Computed values

Within DFT (r2SCAN), orthorhombic Pb2ScOsO6 (Ima2) is found to have a shear modulus of 59 GPa and a Young's modulus of 148 GPa. hexagonal Ti3Se4 (P6_3/m) was studied in DFT (r2SCAN), where its shear modulus equals 41 GPa and its Young's modulus equals 98 GPa.